Relaxed structures from a DFT study of OH adsorbed on Mo(110) precovered with 1.7 C6H6 per nm²

They can include metastable forms and reference structures, such as a clean host or a free molecule. Learned potentials proposed many of the starting structures, and made any amorphous part.

A slab (C18H19Mo100O), relaxed in rev-vdW-DF2 with the first 50 atoms held:
138
Lattice="13.6343 0 0 -4.5448 12.8545 0 0 0 22.5" pbc="T T F"
Mo 0 0 6
Mo 2.727 0 6
Mo 5.454 0 6
Mo 8.181 0 6
Mo 10.907 0 6
Mo -0.909 2.571 6
Mo 1.818 2.571 6
Mo 4.545 2.571 6
Mo 7.272 2.571 6
Mo 9.998 2.571 6
Mo -1.818 5.142 6
Mo 0.909 5.142 6
Mo 3.636 5.142 6
Mo 6.363 5.142 6
Mo 9.089 5.142 6
Mo -2.727 7.713 6
Mo 0 7.713 6
Mo 2.727 7.713 6
Mo 5.454 7.713 6
Mo 8.181 7.713 6
Mo -3.636 10.284 6
Mo -0.909 10.284 6
Mo 1.818 10.284 6
Mo 4.545 10.284 6
Mo 7.272 10.284 6
Mo 0.909 1.286 8.226
Mo 3.636 1.286 8.226
Mo 6.363 1.286 8.226
Mo 9.089 1.286 8.226
Mo 11.816 1.286 8.226
Mo 0 3.856 8.226
Mo 2.727 3.856 8.226
Mo 5.454 3.856 8.226
Mo 8.181 3.856 8.226
Mo 10.907 3.856 8.226
Mo -0.909 6.427 8.226
Mo 1.818 6.427 8.226
Mo 4.545 6.427 8.226
Mo 7.272 6.427 8.226
Mo 9.999 6.427 8.226
Mo -1.818 8.998 8.226
Mo 0.909 8.998 8.226
Mo 3.636 8.998 8.226
Mo 6.363 8.998 8.226
Mo 9.089 8.998 8.226
Mo -2.727 11.569 8.226
Mo 0 11.569 8.226
Mo 2.727 11.569 8.226
Mo 5.454 11.569 8.226
Mo 8.181 11.569 8.226
Mo 4.545 2.567 10.421
Mo 10.003 2.565 10.44
Mo 12.708 2.578 10.445
Mo 3.647 5.117 10.448
Mo 6.37 5.147 10.434
Mo 11.812 5.135 10.443
Mo 0.002 7.719 10.431
Mo 8.177 7.726 10.44
Mo 4.553 10.28 10.441
Mo 9.996 10.272 10.444
Mo -1.814 12.85 10.43
Mo 3.648 12.851 10.45
Mo 5.445 0.018 10.456
Mo 10.92 0.003 10.462
Mo 1.813 2.581 10.481
Mo 7.265 2.57 10.476
Mo 9.091 5.144 10.483
Mo 0.897 5.159 10.456
Mo -2.718 7.708 10.473
Mo 2.739 7.702 10.48
Mo 5.466 7.722 10.458
Mo -0.921 10.273 10.46
Mo 1.81 10.279 10.473
Mo 7.267 10.289 10.471
Mo -4.534 12.847 10.461
Mo 1.798 6.385 12.547
Mo 2.791 11.603 12.547
Mo 0.88 1.299 12.579
Mo 6.387 1.254 12.583
Mo 9.102 1.287 12.591
Mo 11.821 1.266 12.588
Mo 8.216 3.802 12.594
Mo 2.737 3.869 12.567
Mo 9.956 6.486 12.592
Mo -1.78 9.004 12.586
Mo 0.905 9.032 12.639
Mo 6.314 9.014 12.592
Mo 9.089 9.006 12.573
Mo 5.462 11.569 12.612
Mo 8.17 11.559 12.59
Mo 3.652 1.262 12.662
Mo 0.022 3.832 12.748
Mo 5.458 3.862 12.661
Mo 10.936 3.868 12.7
Mo -0.919 6.424 12.67
Mo 4.525 6.433 12.713
Mo 7.255 6.424 12.699
Mo 3.621 8.964 12.67
Mo 0.035 11.548 12.743
Mo -2.71 11.57 12.684
O 2.247 8.841 14.328
C 2.054 0.516 14.616
C 6.982 4.615 14.623
C 11.175 5.704 14.624
C 4.512 0.292 14.826
C 3.354 1.144 14.847
C 4.522 4.832 14.796
C 0.001 5.517 14.831
H 1.171 1.144 14.867
C 12.208 3.468 14.899
C 5.682 3.985 14.85
H 7.851 3.978 14.893
C -0.099 4.062 14.93
C 11.022 4.273 14.886
C 7.141 6.045 14.886
C -1.17 6.342 14.867
C 4.631 6.284 14.895
H 10.296 6.336 14.876
C 5.965 6.864 14.872
H 2.236 9.639 14.892
C -1.493 11.12 14.863
C -0.154 11.696 14.924
C -2.663 11.946 14.876
H 3.559 4.402 15.109
H 5.47 0.712 15.161
H 0.949 5.969 15.154
H 6.056 7.9 15.217
H -1.597 10.085 15.211
H 3.408 2.119 15.337
H 12.119 2.434 15.251
H 5.628 3.01 15.338
H -1.122 7.338 15.309
H -3.585 11.582 15.331
H 0.699 3.521 15.445
H 10.124 3.898 15.38
H 8.039 6.414 15.384
H 3.822 6.85 15.364
H 0.618 11.154 15.474

A slab (C18H19Mo100O), relaxed in rev-vdW-DF2 with the first 50 atoms held:
138
Lattice="13.6343 0 0 -4.5448 12.8545 0 0 0 22.5" pbc="T T F"
Mo 0 0 6
Mo 2.727 0 6
Mo 5.454 0 6
Mo 8.181 0 6
Mo 10.907 0 6
Mo -0.909 2.571 6
Mo 1.818 2.571 6
Mo 4.545 2.571 6
Mo 7.272 2.571 6
Mo 9.998 2.571 6
Mo -1.818 5.142 6
Mo 0.909 5.142 6
Mo 3.636 5.142 6
Mo 6.363 5.142 6
Mo 9.089 5.142 6
Mo -2.727 7.713 6
Mo 0 7.713 6
Mo 2.727 7.713 6
Mo 5.454 7.713 6
Mo 8.181 7.713 6
Mo -3.636 10.284 6
Mo -0.909 10.284 6
Mo 1.818 10.284 6
Mo 4.545 10.284 6
Mo 7.272 10.284 6
Mo 0.909 1.286 8.226
Mo 3.636 1.286 8.226
Mo 6.363 1.286 8.226
Mo 9.089 1.286 8.226
Mo 11.816 1.286 8.226
Mo 0 3.856 8.226
Mo 2.727 3.856 8.226
Mo 5.454 3.856 8.226
Mo 8.181 3.856 8.226
Mo 10.907 3.856 8.226
Mo -0.909 6.427 8.226
Mo 1.818 6.427 8.226
Mo 4.545 6.427 8.226
Mo 7.272 6.427 8.226
Mo 9.999 6.427 8.226
Mo -1.818 8.998 8.226
Mo 0.909 8.998 8.226
Mo 3.636 8.998 8.226
Mo 6.363 8.998 8.226
Mo 9.089 8.998 8.226
Mo -2.727 11.569 8.226
Mo 0 11.569 8.226
Mo 2.727 11.569 8.226
Mo 5.454 11.569 8.226
Mo 8.181 11.569 8.226
Mo 0.001 0.015 10.436
Mo 5.45 0.003 10.436
Mo 7.27 2.567 10.424
Mo 9.094 5.146 10.44
Mo -2.719 7.717 10.434
Mo 2.724 7.736 10.45
Mo 5.444 7.713 10.439
Mo -0.918 10.278 10.44
Mo 4.558 10.271 10.447
Mo 7.266 10.282 10.443
Mo 8.195 0 10.482
Mo 1.825 2.563 10.47
Mo 4.565 2.57 10.454
Mo 9.973 2.574 10.463
Mo 12.689 2.58 10.457
Mo 0.906 5.136 10.467
Mo 6.363 5.134 10.468
Mo 3.619 5.154 10.46
Mo 11.807 5.15 10.455
Mo 0.011 7.709 10.474
Mo 8.18 7.714 10.48
Mo 1.807 10.295 10.459
Mo 9.989 10.296 10.472
Mo -1.809 12.84 10.462
Mo 6.381 12.849 10.454
Mo 0.888 1.279 12.557
Mo 9.107 1.298 12.572
Mo 11.83 1.279 12.584
Mo 2.775 3.84 12.609
Mo 0 3.875 12.629
Mo 5.406 3.877 12.581
Mo 4.544 6.431 12.582
Mo 7.208 6.433 12.589
Mo -0.967 6.472 12.572
Mo -1.828 9.016 12.58
Mo 0.9 8.96 12.591
Mo 3.602 8.984 12.585
Mo 9.138 8.987 12.589
Mo 2.745 11.536 12.575
Mo -2.723 11.594 12.586
Mo 3.6 1.314 12.746
Mo 6.33 1.297 12.663
Mo 10.96 3.848 12.736
Mo 8.186 3.857 12.662
Mo 1.794 6.445 12.662
Mo 9.981 6.418 12.703
Mo 6.355 9.022 12.694
Mo 0.003 11.576 12.688
Mo 5.428 11.591 12.747
Mo 8.175 11.566 12.685
O 1.487 4.742 14.069
C 8.343 5.538 14.617
C 7.998 9.86 14.626
C 1.593 12.342 14.604
C 6.31 0.921 14.849
C 9.382 3.302 14.808
C 6.978 12.107 14.836
C 3.802 1.14 14.939
C 5.127 1.732 14.868
C 10.707 3.908 14.919
C 8.193 4.105 14.854
C 10.798 5.356 14.894
H 7.443 6.138 14.875
C 9.629 6.184 14.886
C 6.703 9.228 14.881
H 8.889 9.248 14.881
C 5.541 10.066 14.893
C 8.157 11.29 14.876
C 5.646 11.516 14.93
C 0.306 11.711 14.879
H 2.477 11.71 14.85
C -0.857 12.547 14.871
H 1.608 4.707 15.034
H 9.306 2.253 15.128
H 11.62 0.298 15.159
H 5.211 2.771 15.208
H -1.899 5.8 15.247
H 4.598 9.628 15.238
H -1.805 12.11 15.207
H 7.218 1.281 15.34
H 7.287 3.721 15.327
H 0.264 10.715 15.322
H 9.071 11.672 15.332
H 3.002 1.705 15.421
H 11.501 3.343 15.412
H 9.66 7.151 15.39
H 6.657 8.252 15.368
H 4.862 12.081 15.441

A slab (C18H19Mo100O), relaxed in rev-vdW-DF2 with the first 50 atoms held:
138
Lattice="13.6343 0 0 -4.5448 12.8545 0 0 0 22.5" pbc="T T F"
Mo 0 0 6
Mo 2.727 0 6
Mo 5.454 0 6
Mo 8.181 0 6
Mo 10.907 0 6
Mo -0.909 2.571 6
Mo 1.818 2.571 6
Mo 4.545 2.571 6
Mo 7.272 2.571 6
Mo 9.998 2.571 6
Mo -1.818 5.142 6
Mo 0.909 5.142 6
Mo 3.636 5.142 6
Mo 6.363 5.142 6
Mo 9.089 5.142 6
Mo -2.727 7.713 6
Mo 0 7.713 6
Mo 2.727 7.713 6
Mo 5.454 7.713 6
Mo 8.181 7.713 6
Mo -3.636 10.284 6
Mo -0.909 10.284 6
Mo 1.818 10.284 6
Mo 4.545 10.284 6
Mo 7.272 10.284 6
Mo 0.909 1.286 8.226
Mo 3.636 1.286 8.226
Mo 6.363 1.286 8.226
Mo 9.089 1.286 8.226
Mo 11.816 1.286 8.226
Mo 0 3.856 8.226
Mo 2.727 3.856 8.226
Mo 5.454 3.856 8.226
Mo 8.181 3.856 8.226
Mo 10.907 3.856 8.226
Mo -0.909 6.427 8.226
Mo 1.818 6.427 8.226
Mo 4.545 6.427 8.226
Mo 7.272 6.427 8.226
Mo 9.999 6.427 8.226
Mo -1.818 8.998 8.226
Mo 0.909 8.998 8.226
Mo 3.636 8.998 8.226
Mo 6.363 8.998 8.226
Mo 9.089 8.998 8.226
Mo -2.727 11.569 8.226
Mo 0 11.569 8.226
Mo 2.727 11.569 8.226
Mo 5.454 11.569 8.226
Mo 8.181 11.569 8.226
Mo 5.434 0.007 10.44
Mo 10.93 0.001 10.44
Mo 4.554 2.561 10.435
Mo 12.707 2.571 10.448
Mo -1.81 5.138 10.443
Mo 0.016 7.721 10.447
Mo 2.731 7.698 10.447
Mo 4.553 10.281 10.433
Mo 10.001 10.269 10.438
Mo -1.808 12.852 10.44
Mo 8.189 0.001 10.468
Mo 1.813 2.573 10.472
Mo 7.274 2.566 10.475
Mo 9.987 2.565 10.464
Mo 3.646 5.136 10.459
Mo 6.374 5.139 10.45
Mo 9.102 5.15 10.457
Mo 0.905 5.156 10.454
Mo -2.709 7.704 10.47
Mo 5.441 7.716 10.458
Mo 8.162 7.729 10.457
Mo -0.925 10.282 10.46
Mo 1.813 10.29 10.473
Mo 7.267 10.296 10.458
Mo -4.531 12.837 10.467
Mo 0.88 1.281 12.578
Mo 6.368 1.323 12.62
Mo 9.16 1.256 12.593
Mo 11.824 1.271 12.577
Mo 2.749 3.851 12.575
Mo 5.386 3.903 12.584
Mo 8.123 3.868 12.634
Mo 1.832 6.42 12.582
Mo 4.571 6.422 12.594
Mo 7.302 6.359 12.603
Mo 9.948 6.446 12.608
Mo -1.798 8.989 12.592
Mo 0.914 8.975 12.561
Mo 9.111 8.985 12.567
Mo 8.193 11.533 12.585
Mo 2.7 11.578 12.566
Mo 3.686 1.257 12.692
Mo 0.05 3.83 12.745
Mo 10.941 3.874 12.671
Mo -0.908 6.417 12.681
Mo 3.662 8.986 12.685
Mo 6.39 8.973 12.745
Mo 0.032 11.541 12.747
Mo -2.71 11.571 12.688
Mo 5.458 11.559 12.681
O 7.898 2.159 14.085
C 1.978 0.417 14.612
C 11.129 5.616 14.607
C 3.85 10.758 14.607
C 6.308 10.569 14.845
C -1.524 11.038 14.845
C 4.431 0.242 14.921
H 1.078 1.026 14.854
C 3.264 1.066 14.878
C 12.172 3.388 14.875
C -0.143 3.99 14.935
C 10.982 4.183 14.864
C -0.045 5.44 14.861
H 10.235 6.23 14.867
C -1.219 6.262 14.868
C 4.88 8.521 14.879
C 6.204 9.118 14.93
C 3.696 9.329 14.873
H 2.961 11.381 14.852
C 5.138 11.402 14.865
C -0.202 11.646 14.941
C -2.712 11.844 14.877
H 8.006 2.124 15.053
H 12.09 2.343 15.198
H 0.9 5.886 15.195
H 4.793 7.482 15.217
H -1.609 9.993 15.172
H 7.254 11.011 15.184
H 5.362 0.687 15.283
H 3.288 2.058 15.335
H 10.067 3.806 15.326
H -1.19 7.249 15.335
H 2.781 8.951 15.334
H -3.624 11.452 15.329
H 0.664 3.44 15.424
H 7.01 8.559 15.41
H 0.59 11.084 15.442
H 5.178 12.377 15.353

A slab (C18H19Mo100O), relaxed in rev-vdW-DF2 with the first 50 atoms held:
138
Lattice="13.6343 0 0 -4.5448 12.8545 0 0 0 22.5" pbc="T T F"
Mo 0 0 6
Mo 2.727 0 6
Mo 5.454 0 6
Mo 8.181 0 6
Mo 10.907 0 6
Mo -0.909 2.571 6
Mo 1.818 2.571 6
Mo 4.545 2.571 6
Mo 7.272 2.571 6
Mo 9.998 2.571 6
Mo -1.818 5.142 6
Mo 0.909 5.142 6
Mo 3.636 5.142 6
Mo 6.363 5.142 6
Mo 9.089 5.142 6
Mo -2.727 7.713 6
Mo 0 7.713 6
Mo 2.727 7.713 6
Mo 5.454 7.713 6
Mo 8.181 7.713 6
Mo -3.636 10.284 6
Mo -0.909 10.284 6
Mo 1.818 10.284 6
Mo 4.545 10.284 6
Mo 7.272 10.284 6
Mo 0.909 1.286 8.226
Mo 3.636 1.286 8.226
Mo 6.363 1.286 8.226
Mo 9.089 1.286 8.226
Mo 11.816 1.286 8.226
Mo 0 3.856 8.226
Mo 2.727 3.856 8.226
Mo 5.454 3.856 8.226
Mo 8.181 3.856 8.226
Mo 10.907 3.856 8.226
Mo -0.909 6.427 8.226
Mo 1.818 6.427 8.226
Mo 4.545 6.427 8.226
Mo 7.272 6.427 8.226
Mo 9.999 6.427 8.226
Mo -1.818 8.998 8.226
Mo 0.909 8.998 8.226
Mo 3.636 8.998 8.226
Mo 6.363 8.998 8.226
Mo 9.089 8.998 8.226
Mo -2.727 11.569 8.226
Mo 0 11.569 8.226
Mo 2.727 11.569 8.226
Mo 5.454 11.569 8.226
Mo 8.181 11.569 8.226
Mo 2.731 0 10.436
Mo 4.562 2.574 10.447
Mo 10.004 2.564 10.434
Mo 12.709 2.575 10.448
Mo -1.809 5.135 10.434
Mo 0.905 5.143 10.449
Mo 3.629 5.129 10.447
Mo 6.359 5.136 10.44
Mo -0.93 10.287 10.448
Mo 10.001 10.268 10.443
Mo 3.64 12.845 10.448
Mo 5.446 0.009 10.46
Mo 10.916 0.004 10.457
Mo 1.813 2.574 10.474
Mo 7.283 2.559 10.463
Mo 9.086 5.145 10.468
Mo -2.709 7.709 10.463
Mo 0.02 7.709 10.453
Mo 2.742 7.698 10.492
Mo 5.453 7.71 10.46
Mo 8.168 7.735 10.453
Mo 1.809 10.282 10.472
Mo 4.564 10.275 10.455
Mo 7.281 10.293 10.451
Mo -4.535 12.842 10.463
Mo 0.876 1.297 12.583
Mo 6.386 1.255 12.597
Mo 9.1 1.277 12.59
Mo 11.826 1.271 12.591
Mo 5.479 3.827 12.578
Mo 8.199 3.812 12.569
Mo 2.751 3.883 12.563
Mo 1.897 6.413 12.616
Mo 9.993 6.451 12.565
Mo -1.79 8.993 12.582
Mo 0.846 9.021 12.578
Mo 9.107 8.988 12.577
Mo 2.786 11.574 12.583
Mo 5.455 11.588 12.583
Mo 8.166 11.566 12.574
Mo 3.658 1.265 12.683
Mo 10.938 3.835 12.678
Mo -0.909 6.388 12.677
Mo 4.641 6.377 12.663
Mo 7.317 6.388 12.738
Mo 3.65 9.036 12.692
Mo 6.339 8.999 12.716
Mo 0.034 11.537 12.745
Mo -2.715 11.562 12.679
Mo 0.04 3.843 12.751
O 2.047 8.13 14.073
C 2.023 0.489 14.606
C 11.145 5.675 14.604
C 4.972 8.394 14.725
H 10.271 6.319 14.846
C 7.413 8.018 14.808
C 4.474 0.276 14.888
H 1.132 1.113 14.85
C 3.316 1.116 14.872
C 12.123 3.415 14.891
C -0.176 3.987 14.945
C 10.96 4.246 14.866
C -0.046 5.433 14.881
C 5.861 6.069 14.88
C -1.193 6.29 14.877
C 7.222 6.575 14.92
C 4.731 6.951 14.853
C 6.306 8.92 14.928
C -1.521 11.098 14.868
C -0.19 11.684 14.938
C -2.695 11.917 14.87
H 1.879 8.261 15.026
H 8.408 8.404 15.078
H 4.172 9.07 15.069
H 5.424 0.706 15.227
H 12.01 2.38 15.232
H 5.707 5.043 15.23
H 0.91 5.848 15.218
H -1.621 10.057 15.2
H 3.364 2.112 15.318
H 10.03 3.887 15.313
H 3.8 6.606 15.309
H -1.143 7.279 15.336
H 6.453 9.917 15.344
H -3.617 11.553 15.326
H 0.615 3.419 15.441
H 7.985 5.978 15.425
H 0.609 11.117 15.42
